Calculated properties

formula & case & method & remark & result \\
\hline
amorphous Ga2O3 & O atom (bonded to 3 Ga; 3.00 Å from the defect) at an O vacancy (charge +2; the missing O was bonded to 3 Ga; nearest metals Ga at 2.3 Å, Ga at 2.3 Å, Ga at 2.5 Å, Ga at 3.1 Å and Ga at 3.1 Å) & r²SCAN & not checked against measurements; a learned potential made the glass; without the cell's charged background, about 0.2 eV higher per unit of positive charge; with the core hole its sign may differ & O 1s BE shift (initial state only) vs. mean O BE of the defect-free film 0.07 eV; O 1s binding energy shift in the initial-state approximation, relative to the same atom without the defect 0.40 eV \\
indium zinc oxide (amorphous, 2 In per 1 Zn) & O atom (bonded to 4 In; 3.00 Å from the defect) at interstitial H (charge -1; as a hydroxyl; nearest metals In at 2.6 Å, In at 2.8 Å, In at 2.8 Å, In at 2.8 Å and In at 3.2 Å) & r²SCAN & not checked against measurements; a learned potential made the glass; it may ionize in a larger cell; metals trap two of the electrons, and in HSE06 such forms are almost never as stable as charge +1; includes a lasting rearrangement of the glass; without the cell's charged background, about 0.2 eV higher per unit of positive charge; with the core hole its sign may differ & O 1s BE shift (initial state only) vs. mean O BE of the defect-free film 0.26 eV; O 1s binding energy shift in the initial-state approximation, relative to the same atom without the defect -0.26 eV \\
amorphous In-Ga-Zn oxide (In:Ga:Zn = 1:2:1) & O atom (bonded to 2 In and 1 Ga; 2.40 Å from the defect) at an O vacancy with one H 3.9 Å away (charge -1; as H on metal; the missing O was bonded to 1 In, 2 Ga and 1 Zn; the metals nearest to the vacant site are Ga at 1.8 Å, In at 2.0 Å, In at 2.2 Å, Zn at 2.5 Å and In at 3.2 Å) & r²SCAN & not checked against measurements; a learned potential made the glass; the structure isn't a minimum in HSE06; metals trap two of the electrons, and in HSE06 such forms are almost never as stable as charge +1; without the cell's charged background, about 0.2 eV higher per unit of positive charge; with the core hole its sign may differ & O 1s BE shift (initial state only) vs. mean O BE of the defect-free film -0.65 eV; O 1s binding energy shift in the initial-state approximation, relative to the same atom without the defect -0.27 eV \\
In-Ga-Zn oxide (amorphous, 1:4:1 metal atomic ratio) & O atom (bonded to 2 Ga and 1 Zn; 2.67 Å from the defect) at interstitial H (charge +1; as a hydroxyl; nearest metals Ga at 2.3 Å, Zn at 2.3 Å, Ga at 2.4 Å, Ga at 2.5 Å and In at 2.8 Å) & r²SCAN & not checked against measurements; a learned potential made the glass; without the cell's charged background, about 0.2 eV higher per unit of positive charge; with the core hole its sign may differ & O 1s BE shift (initial state only) vs. mean O BE of the defect-free film 0.15 eV; O 1s binding energy shift in the initial-state approximation, relative to the same atom without the defect 0.21 eV \\
amorphous In-Ga oxide (In:Ga = 2:1) & O atom (bonded to 1 In and 2 Ga; 3.15 Å from the defect) at an O vacancy (charge +2; the missing O was bonded to 3 Ga; nearest metals Ga at 2.2 Å, Ga at 2.5 Å, Ga at 2.6 Å, Ga at 2.8 Å and Ga at 3.1 Å) & r²SCAN & not checked against measurements; a learned potential made the glass; the structure isn't a minimum in HSE06; without the cell's charged background, about 0.2 eV higher per unit of positive charge; with the core hole its sign may differ & O 1s BE shift (initial state only) vs. mean O BE of the defect-free film 0.78 eV; O 1s binding energy shift in the initial-state approximation, relative to the same atom without the defect 0.46 eV \\
In-Ga-Zn oxide (amorphous, 3:2:1 metal atomic ratio) & O atom (bonded to 2 In and 2 Zn; to 2 In, 1 Ga and 2 Zn without the defect; 3.25 Å from the defect) at interstitial H (charge -1; as H on metal; nearest metals Zn at 1.8 Å, In at 1.8 Å, In at 2.7 Å, Zn at 3.3 Å and Zn at 3.3 Å) & r²SCAN & not checked against measurements; a learned potential made the glass; usually not the lowest form at this charge; without the cell's charged background, about 0.2 eV higher per unit of positive charge; with the core hole its sign may differ & O 1s BE shift (initial state only) vs. mean O BE of the defect-free film -0.48 eV; O 1s binding energy shift in the initial-state approximation, relative to the same atom without the defect 0.03 eV \\
In-Ga-Zn oxide (amorphous, 4:1:1 metal atomic ratio) & O atom (bonded to 4 In; 3.80 Å from the defect) at an O vacancy holding one H (charge -1; as H on metal; the missing O was bonded to 4 In; nearest metals In at 1.9 Å, In at 1.9 Å, In at 2.2 Å, In at 2.7 Å and In at 3.9 Å) & r²SCAN & not checked against measurements; a learned potential made the glass; it may ionize in a larger cell; metals trap two of the electrons, and in HSE06 such forms are almost never as stable as charge +1; without the cell's charged background, about 0.2 eV higher per unit of positive charge; with the core hole its sign may differ & O 1s BE shift (initial state only) vs. mean O BE of the defect-free film -0.03 eV; O 1s binding energy shift in the initial-state approximation, relative to the same atom without the defect 0.03 eV \\
indium gallium oxide (amorphous, 1 In per 2 Ga) & O atom (bonded to 3 Ga; 3.11 Å from the defect) at an O vacancy (charge +2; the missing O was bonded to 3 Ga; nearest metals Ga at 2.2 Å, Ga at 2.6 Å, Ga at 2.6 Å, Ga at 3.1 Å and Ga at 3.2 Å) & r²SCAN & not checked against measurements; a learned potential made the glass; includes a lasting rearrangement of the glass; without the cell's charged background, about 0.2 eV higher per unit of positive charge; with the core hole its sign may differ & O 1s BE shift (initial state only) vs. mean O BE of the defect-free film 0.43 eV; O 1s binding energy shift in the initial-state approximation, relative to the same atom without the defect 0.11 eV \\
gallium zinc oxide (amorphous, 1 Ga per 2 Zn) & O atom (bonded to 2 Ga and 1 Zn; 3.46 Å from the defect) at interstitial H (charge -1; as a hydroxyl; nearest metals Zn at 2.5 Å, Ga at 2.5 Å, Zn at 2.6 Å, Ga at 2.7 Å and Zn at 2.8 Å) & r²SCAN & not checked against measurements; a learned potential made the glass; it may ionize in a larger cell; metals trap two of the electrons, and in HSE06 such forms are almost never as stable as charge +1; without the cell's charged background, about 0.2 eV higher per unit of positive charge; with the core hole its sign may differ & O 1s BE shift (initial state only) vs. mean O BE of the defect-free film 0.11 eV; O 1s binding energy shift in the initial-state approximation, relative to the same atom without the defect -0.06 eV \\
gallium zinc oxide (amorphous, 5 Ga per 1 Zn) & O atom (bonded to 3 Ga; 2.84 Å from the defect) at interstitial H (charge +1; as a hydroxyl; nearest metals Ga at 2.4 Å, Ga at 2.5 Å, Ga at 2.9 Å, Ga at 3.1 Å and Zn at 3.3 Å) & r²SCAN & not checked against measurements; a learned potential made the glass; without the cell's charged background, about 0.2 eV higher per unit of positive charge; with the core hole its sign may differ & O 1s BE shift (initial state only) vs. mean O BE of the defect-free film 0.73 eV; O 1s binding energy shift in the initial-state approximation, relative to the same atom without the defect 0.04 eV \\
gallium zinc oxide (amorphous, 1 Ga per 5 Zn) & O vacancy holding two H (charge +2) & r²SCAN & not checked against measurements; a learned potential made the glass; without the cell's charged background, about 0.2 eV higher per unit of positive charge; with the core hole its sign may differ; some sites include a lasting rearrangement of the glass & ΔBE(O 1s) (initial state, with defect minus without for the same atoms, mean over non-OH O at r ≤ 4 Å from the defect, 7-site average) 0.15 eV; O 1s core-level shift ΔE_B in the initial-state approximation, averaged over O within 4 Å of the defect excluding hydroxyl groups and referenced to those atoms without the defect (lowest value among 7 sites) -0.02 eV; highest of 7 per-site averages of the initial-state O 1s XPS binding energy shift for non-hydroxyl oxygen within 4 Å of the defect, with respect to the same atoms in its absence 0.23 eV \\
In-Ga-Zn oxide (amorphous, 2:1:2 metal atomic ratio) & O atom (bonded to 3 In; 3.87 Å from the defect) at interstitial H (charge -1; as H on metal; nearest metals In at 1.8 Å, Zn at 1.9 Å, Ga at 2.7 Å, Zn at 2.8 Å and In at 3.6 Å) & r²SCAN & not checked against measurements; a learned potential made the glass; usually not the lowest form at this charge; includes a lasting rearrangement of the glass; without the cell's charged background, about 0.2 eV higher per unit of positive charge; with the core hole its sign may differ & O 1s BE shift (initial state only) vs. mean O BE of the defect-free film -0.18 eV; O 1s binding energy shift in the initial-state approximation, relative to the same atom without the defect 0.15 eV \\
In-Ga-Zn oxide (amorphous, 2:1:3 metal atomic ratio) & O atom (bonded to 4 Zn; 3.24 Å from the defect) at an O vacancy (charge 0; the missing O was bonded to 2 In and 1 Zn; nearest metals In at 1.7 Å, In at 2.2 Å, Zn at 2.4 Å, In at 3.0 Å and In at 3.1 Å) & r²SCAN & not checked against measurements; a learned potential made the glass; with the core hole its sign may differ & O 1s BE shift (initial state only) vs. mean O BE of the defect-free film -0.09 eV; O 1s binding energy shift in the initial-state approximation, relative to the same atom without the defect 0.17 eV \\
indium zinc oxide (amorphous, 1 In per 3 Zn) & O atom (bonded to 1 In and 3 Zn; 3.54 Å from the defect) at interstitial H (charge +1; as a hydroxyl; nearest metals Zn at 2.4 Å, Zn at 2.5 Å, In at 2.6 Å, In at 2.7 Å and In at 2.7 Å) & r²SCAN & not checked against measurements; a learned potential made the glass; without the cell's charged background, about 0.2 eV higher per unit of positive charge; with the core hole its sign may differ & O 1s BE shift (initial state only) vs. mean O BE of the defect-free film -0.07 eV; O 1s binding energy shift in the initial-state approximation, relative to the same atom without the defect -0.01 eV \\
indium zinc oxide (amorphous, 5 In per 1 Zn) & O atom (bonded to 3 In and 1 Zn; 3.31 Å from the defect) at interstitial H (charge -1; as a hydroxyl; nearest metals Zn at 2.4 Å, In at 2.6 Å, In at 2.6 Å, In at 2.7 Å and In at 2.9 Å) & r²SCAN & not checked against measurements; a learned potential made the glass; metals trap two of the electrons, and in HSE06 such forms are almost never as stable as charge +1; includes a lasting rearrangement of the glass; without the cell's charged background, about 0.2 eV higher per unit of positive charge; with the core hole its sign may differ & O 1s BE shift (initial state only) vs. mean O BE of the defect-free film 0.03 eV; O 1s binding energy shift in the initial-state approximation, relative to the same atom without the defect -0.13 eV \\
amorphous HfO2 on an amorphous InGaZn4O7 substrate & model's only O atom bonded to two Hf, one Ga and one Zn in the amorphous HfO2 in a stack & PBEsol on HSE06 geometries & atoms' shifts narrowly missed their lab check; one small model of the interface & initial-state O 1s binding energy minus the mean value inside amorphous HfO2 0.09 eV \\
indium gallium oxide (amorphous, 1 In per 1 Ga) & O atom (bonded to 1 In and 2 Ga; 2.54 Å from the defect) at an O vacancy (charge +2; the missing O was bonded to 3 In and 1 Ga; nearest metals In at 2.1 Å, Ga at 2.2 Å, In at 2.3 Å, In at 2.6 Å and Ga at 3.4 Å) & r²SCAN & not checked against measurements; a learned potential made the glass; without the cell's charged background, about 0.2 eV higher per unit of positive charge; with the core hole its sign may differ & O 1s BE shift (initial state only) vs. mean O BE of the defect-free film 0.27 eV; O 1s binding energy shift in the initial-state approximation, relative to the same atom without the defect 0.46 eV \\
indium gallium oxide (amorphous, 1 In per 5 Ga) & O atom (neighbours Ga at 1.87 Å (which has 4 O), Ga at 1.90 Å (4 O), Ga at 2.03 Å (3 O); 2.57 Å from the defect) at an O vacancy holding one H (charge -1; as H on metal; the missing O was bonded to 1 In and 2 Ga; nearest metals In at 1.9 Å, Ga at 2.0 Å, Ga at 2.8 Å, Ga at 3.5 Å and Ga at 3.6 Å) & r²SCAN & not checked against measurements; a learned potential made the glass; it may ionize in a larger cell; metals trap two of the electrons, and in HSE06 such forms are almost never as stable as charge +1; without the cell's charged background, about 0.2 eV higher per unit of positive charge; with the core hole its sign may differ & O 1s BE shift (initial state only) vs. mean O BE of the defect-free film -0.11 eV; O 1s binding energy shift in the initial-state approximation, relative to the same atom without the defect 0.92 eV \\
In-Ga-Zn oxide (amorphous, 2:1:1 metal atomic ratio) & O atom (bonded to 1 In, 1 Ga and 1 Zn; 3.13 Å from the defect) at interstitial H (charge +1; as a hydroxyl; nearest metals Ga at 2.3 Å, In at 2.6 Å, In at 2.8 Å, Ga at 3.1 Å and In at 3.2 Å) & r²SCAN & not checked against measurements; a learned potential made the glass; includes a lasting rearrangement of the glass; without the cell's charged background, about 0.2 eV higher per unit of positive charge; with the core hole its sign may differ & O 1s BE shift (initial state only) vs. mean O BE of the defect-free film -0.33 eV; O 1s binding energy shift in the initial-state approximation, relative to the same atom without the defect 0.02 eV \\
amorphous Ga-Zn oxide (Ga:Zn = 1:1) & O atom (bonded to 2 Ga and 1 Zn; to 1 Ga and 2 Zn without the defect; 3.66 Å from the defect) at an O vacancy (charge +2; the missing O was bonded to 4 Zn; nearest metals Zn at 2.3 Å, Zn at 2.5 Å, Zn at 2.7 Å, Zn at 2.7 Å and Ga at 3.3 Å) & r²SCAN & not checked against measurements; a learned potential made the glass; without the cell's charged background, about 0.2 eV higher per unit of positive charge; with the core hole its sign may differ & O 1s BE shift (initial state only) vs. mean O BE of the defect-free film 0.10 eV; O 1s binding energy shift in the initial-state approximation, relative to the same atom without the defect 0.35 eV \\
In-Ga-Zn oxide (amorphous, 10:1:1 metal atomic ratio) & O atom (neighbours In at 2.02 Å (which has 5 O), In at 2.08 Å (5 O), In at 2.12 Å (6 O)), quenched structure 7, no defects & r²SCAN & not checked against measurements; a learned potential made the glass & O 1s BE shift (initial state only) vs. mean O BE of the defect-free film -0.66 eV \\
indium gallium oxide (amorphous, 3 In per 1 Ga) & O atom (bonded to 2 In and 2 Ga; to 1 In and 2 Ga without the defect; 2.97 Å from the defect) at an O vacancy (charge 0; the missing O was bonded to 3 In and 1 Ga; nearest metals Ga at 1.6 Å, In at 2.0 Å, In at 2.3 Å, In at 2.7 Å and Ga at 3.4 Å) & r²SCAN & not checked against measurements; a learned potential made the glass; it may ionize in a larger cell; with the core hole its sign may differ & O 1s BE shift (initial state only) vs. mean O BE of the defect-free film -0.08 eV; O 1s binding energy shift in the initial-state approximation, relative to the same atom without the defect 0.07 eV \\
In2O3 (amorphous) & O atom (bonded to 3 In; 2.99 Å from the defect) at interstitial H (charge -1; as H on metal; nearest metals In at 1.7 Å, In at 3.1 Å, In at 3.1 Å, In at 3.2 Å and In at 3.5 Å) & r²SCAN & not checked against measurements; a learned potential made the glass; usually not the lowest form at this charge; includes a lasting rearrangement of the glass; without the cell's charged background, about 0.2 eV higher per unit of positive charge; with the core hole its sign may differ & O 1s BE shift (initial state only) vs. mean O BE of the defect-free film -0.25 eV; O 1s binding energy shift in the initial-state approximation, relative to the same atom without the defect 0.00 eV \\
indium zinc oxide (amorphous, 1 In per 5 Zn) & O atom (of a hydroxyl; neighbours Zn at 2.06 Å (which has 4 O), Zn at 2.14 Å (5 O), Zn at 2.15 Å (4 O); H at 0.976 Å; 0.98 Å from the defect) at interstitial H (charge -1; as a hydroxyl; nearest metals Zn at 2.4 Å, Zn at 2.5 Å, Zn at 2.7 Å, Zn at 2.8 Å and In at 2.8 Å) & r²SCAN & not checked against measurements; a learned potential made the glass; it may ionize in a larger cell; metals trap two of the electrons, and in HSE06 such forms are almost never as stable as charge +1; includes a lasting rearrangement of the glass; without the cell's charged background, about 0.2 eV higher per unit of positive charge; with the core hole its sign may differ & O 1s BE shift (initial state only) vs. mean O BE of the defect-free film 0.84 eV; O 1s binding energy shift in the initial-state approximation, relative to the same atom without the defect 0.84 eV \\
In-Ga-Zn oxide (amorphous, 3:1:1 metal atomic ratio) & O atom (bonded to 2 In and 1 Ga; 3.40 Å from the defect) at an O vacancy (charge +2; the missing O was bonded to 3 In; nearest metals In at 2.4 Å, In at 2.5 Å, In at 3.0 Å, Zn at 3.1 Å and In at 3.2 Å) & r²SCAN & not checked against measurements; a learned potential made the glass; without the cell's charged background, about 0.2 eV higher per unit of positive charge; with the core hole its sign may differ & O 1s BE shift (initial state only) vs. mean O BE of the defect-free film 0.39 eV; O 1s binding energy shift in the initial-state approximation, relative to the same atom without the defect 0.13 eV \\
InGaZnO4 (amorphous) & O atom (bonded to 2 In and 2 Zn; 3.85 Å from the defect) at an O vacancy holding one H (charge -1; as H on metal; the missing O was bonded to 1 In, 1 Ga and 1 Zn; nearest metals Zn at 1.7 Å, In at 1.9 Å, Ga at 2.3 Å, Ga at 2.6 Å and Ga at 3.1 Å) & r²SCAN & not checked against measurements; a learned potential made the glass; it may ionize in a larger cell; metals trap two of the electrons, and in HSE06 such forms are almost never as stable as charge +1; without the cell's charged background, about 0.2 eV higher per unit of positive charge; with the core hole its sign may differ & O 1s BE shift (initial state only) vs. mean O BE of the defect-free film -0.37 eV; O 1s binding energy shift in the initial-state approximation, relative to the same atom without the defect 0.01 eV \\
amorphous In-Ga-Zn oxide (In:Ga:Zn = 5:1:6) & O atom (bonded to 3 In and 1 Zn; 3.18 Å from the defect) at an O vacancy holding one H (charge +1; as H on metal; the missing O was bonded to 3 In; nearest metals In at 2.1 Å, In at 2.3 Å, In at 2.5 Å, Zn at 3.4 Å and In at 3.5 Å) & r²SCAN & not checked against measurements; a learned potential made the glass; without the cell's charged background, about 0.2 eV higher per unit of positive charge; with the core hole its sign may differ & O 1s BE shift (initial state only) vs. mean O BE of the defect-free film -0.25 eV; O 1s binding energy shift in the initial-state approximation, relative to the same atom without the defect 0.07 eV \\
In-Ga-Zn oxide (amorphous, 2:3:1 metal atomic ratio) & O atom (bonded to 2 Ga; 3.08 Å from the defect) at an O vacancy (charge +2; the missing O was bonded to 2 In, 1 Ga and 1 Zn; nearest metals In at 2.3 Å, Zn at 2.3 Å, In at 2.9 Å, Ga at 2.9 Å and Ga at 3.4 Å) & r²SCAN & not checked against measurements; a learned potential made the glass; without the cell's charged background, about 0.2 eV higher per unit of positive charge; with the core hole its sign may differ & O 1s BE shift (initial state only) vs. mean O BE of the defect-free film -0.86 eV; O 1s binding energy shift in the initial-state approximation, relative to the same atom without the defect -0.23 eV \\
In-Ga-Zn oxide (amorphous, 1:3:6 metal atomic ratio) & O atom (bonded to 1 In, 1 Ga and 1 Zn; 3.24 Å from the defect) at interstitial H (charge -1; as H on metal; nearest metals Zn at 1.6 Å, Zn at 1.8 Å, Zn at 2.6 Å, Ga at 2.9 Å and Ga at 3.4 Å) & r²SCAN & not checked against measurements; a learned potential made the glass; usually not the lowest form at this charge; includes a lasting rearrangement of the glass; without the cell's charged background, about 0.2 eV higher per unit of positive charge; with the core hole its sign may differ & O 1s BE shift (initial state only) vs. mean O BE of the defect-free film -0.09 eV; O 1s binding energy shift in the initial-state approximation, relative to the same atom without the defect -0.20 eV \\
indium zinc oxide (amorphous, 1 In per 2 Zn) & O atom (bonded to 3 In and 1 Zn; 2.95 Å from the defect) at an O vacancy (charge 0; the missing O was bonded to 2 In and 2 Zn; nearest metals In at 1.8 Å, Zn at 1.8 Å, Zn at 2.5 Å, In at 2.7 Å and Zn at 3.1 Å) & r²SCAN & not checked against measurements; a learned potential made the glass; with the core hole its sign may differ & O 1s BE shift (initial state only) vs. mean O BE of the defect-free film -0.11 eV; O 1s binding energy shift in the initial-state approximation, relative to the same atom without the defect -0.10 eV \\
amorphous Ga-Zn oxide (Ga:Zn = 2:1) & O atom (bonded to 3 Ga; 2.48 Å from the defect) at interstitial H (charge -1; as H on metal; nearest metals Ga at 1.6 Å, Zn at 2.1 Å, Ga at 2.3 Å, Ga at 2.9 Å and Ga at 3.1 Å) & r²SCAN & not checked against measurements; a learned potential made the glass; usually not the lowest form at this charge; includes a lasting rearrangement of the glass; without the cell's charged background, about 0.2 eV higher per unit of positive charge; with the core hole its sign may differ & O 1s BE shift (initial state only) vs. mean O BE of the defect-free film -0.25 eV; O 1s binding energy shift in the initial-state approximation, relative to the same atom without the defect -0.25 eV \\